First-principles data

According to r²SCAN, MnNi4RuPt2 (space group I4/mmm) has a formation energy of -0.17 eV per atom.